Computed values

With r2SCAN, we obtain for LaMg8Cu4 (space group I4/mmm) a real part of the dielectric function at 633 nm of -14 and an imaginary part of the dielectric function at 633 nm of 19.
Calculations on LaMgCuSi2 (space group I-4m2) with r2SCAN yield a real part of the dielectric function at 633 nm of 7.3 and an imaginary part of the dielectric function at 633 nm of 18.
With r2SCAN, we obtain for SrCaPd (space group Pnma) a real part of the dielectric function at 633 nm of -6.5 and an imaginary part of the dielectric function at 633 nm of 8.2.
Calculations on TiAuGa (space group P63/mmc) with r2SCAN yield a real part of the dielectric function at 633 nm of 6.7 and an imaginary part of the dielectric function at 633 nm of 22.
Calculations on MgCu2In (space group P63/mmc) with r2SCAN yield a real part of the dielectric function at 633 nm of -11 and an imaginary part of the dielectric function at 633 nm of 30.
Calculations on Ti4CN (space group P2/m) with r2SCAN yield a real part of the dielectric function at 633 nm of 4.2 and an imaginary part of the dielectric function at 633 nm of 17.
Calculations on ordered IrSn0.25Si0.75 (space group Pm) with r2SCAN yield a real part of the dielectric function at 633 nm of 11 and an imaginary part of the dielectric function at 633 nm of 12.
With r2SCAN, we obtain for Ni4Zn3Si (space group P4/mmm) a real part of the dielectric function at 633 nm of -7.0 and an imaginary part of the dielectric function at 633 nm of 13.
Calculations on V3C2As (space group P63/mmc) with r2SCAN yield a real part of the dielectric function at 633 nm of -8.2 and an imaginary part of the dielectric function at 633 nm of 17.
With r2SCAN, we obtain for YAu2Sn2 (space group P21/m) a real part of the dielectric function at 633 nm of -4.3 and an imaginary part of the dielectric function at 633 nm of 23.
With r2SCAN, we obtain for Y4Ir3Ga16 (space group P4/mmm) a real part of the dielectric function at 633 nm of 4.3 and an imaginary part of the dielectric function at 633 nm of 30.
With r2SCAN, we obtain for Ru2NiSi (space group P4/mmm) a real part of the dielectric function at 633 nm of -2.8 and an imaginary part of the dielectric function at 633 nm of 25.